Simulation summary

When Sr2HgB2O6 in R-3m is calculated with r2SCAN, the calculated smallest direct gap is 1.906 eV. When Ba₂Si (dibarium silicide) in Fm-3m, no. 225 is calculated with HSE06, the calculated smallest direct gap is 0.394 eV. When anatase TiO2 in I41/amd is calculated with PBE, the calculated smallest direct gap is 2.495 eV. In experiments on TiO2 (I41/amd), the smallest direct gap is 3.5 eV (anatase). We ran PBEsol on Ge₅Si₃ in R3m, no. 160 and found that its calculated smallest direct gap is 0.610 eV. When Li2VNbO6 in R-3 (on the lattice of Li2TaNbO6) is calculated with WC, the calculated smallest direct gap is 1.249 eV. When Al₃PAsSb in P3m1, no. 156 (uniaxial ε_[11-20] = +2%, ε⊥ = 0) is calculated with PBE0, the calculated smallest direct gap is 1.783 eV. When YSi₂TaO₈ in I-4m2, no. 119 (uniaxial ε_[100] = +2%, ε⊥ = 0) is calculated with HSE06@PBE, the calculated smallest direct gap is 5.417 eV. We ran LDA on Ga₂ScIn₃N₆ in C2, no. 5 and found that its calculated smallest direct gap is 1.284 eV. When HfTi2GeO8 in P2/m is calculated with LDA, the calculated smallest direct gap is 1.562 eV. When SnSi5C6 in P3m1 (+2.4% biaxial strain in the (0001) plane) is calculated with GW (G₀W₀@PBEsol), the calculated smallest direct gap is 3.432 eV. We ran GFN1-xTB (tight binding) on a nanosheet of MoSe₂ (molybdenum(IV) selenide) (-1.2% in-plane uniaxial strain perpendicular to the shortest lattice vector) and found that its calculated smallest direct gap is 1.353 eV. When B₃NP₂ in P3m1, no. 156 is calculated with WC, the calculated smallest direct gap is 0.999 eV.